Calculated properties

* Mo2HfN3 (P-3m1, no. 164), at the lattice parameters of HfTa2N3: AM05 mean density of states in a window of roughly ±0.2 eV centred on EF 0.531 states/eV per atom
* Fe5Sc (P6/mmm, no. 191), at a pressure of 6 GPa: DFT-r2SCAN mean density of states in a window of roughly ±0.2 eV centred on EF 0.669 states/eV per atom, spin polarization ratio near the Fermi energy -50.32 %, maximum local spin moment 2.533 μ_B
* AgYAs2 (P4/nmm, no. 129): DFT (LDA) mean density of states in a window of roughly ±0.2 eV centred on EF 0.288 states/eV per atom
* Ba2N (R-3m, no. 166): rSCAN mean density of states in a window of roughly ±0.2 eV centred on EF 0.516 states/eV per atom, mean Fermi velocity ⟨vF⟩ 3.165 10⁵ m/s
* Pb2Os3Y (P6/mmm, no. 191), at a pressure of 3 GPa: DFT-PBEsol mean density of states in a window of roughly ±0.2 eV centred on EF 1.380 states/eV per atom
* Ni3Ru7 (Amm2, no. 38), (100) plane strained biaxially by -0.8%: DFT-PBEsol mean density of states in a window of roughly ±0.2 eV centred on EF 1.131 states/eV per atom
* 2H-Ag: DFT-PBEsol mean density of states in a window of roughly ±0.2 eV centred on EF 0.296 states/eV per atom
* Nb2TaN3 (Immm, no. 71), at a pressure of 6 GPa: DFT-PBE mean density of states in a window of roughly ±0.2 eV centred on EF 0.448 states/eV per atom
* Pb2Ru3La (P6/mmm, no. 191), at a pressure of 3 GPa: TPSS mean density of states in a window of roughly ±0.2 eV centred on EF 0.994 states/eV per atom, spin polarization ratio near the Fermi energy -18.49 %, maximum local spin moment 0.289 μ_B
* W4Ti3 (Fmmm, no. 69), -0.8% uniaxial strain parallel to [001]: DFT-PBEsol mean density of states in a window of roughly ±0.2 eV centred on EF 1.205 states/eV per atom
* L10 NiFe (P4/mmm): DFT-PBE mean density of states in a window of roughly ±0.2 eV centred on EF 0.630 states/eV per atom, mean Fermi velocity ⟨vF⟩ 4.585 10⁵ m/s, spin polarization ratio near the Fermi energy -46.48 %, maximum local spin moment 2.646 μ_B; vs measured: Fe0.5Ni0.5 (alloy, Fm-3m): ordered moment 2.6 μB (for Fe, neutron diffraction and magnetometry)
* purple plague (Al2Au) (Fm-3m, no. 225), +0.5% uniaxial strain parallel to [111]: optB88-vdW mean density of states in a window of roughly ±0.2 eV centred on EF 0.311 states/eV per atom, mean Fermi velocity ⟨vF⟩ 11.01 10⁵ m/s, energy relative to the unstrained structure 0.211 meV/atom, tension-positive uniaxial stress 0.674 GPa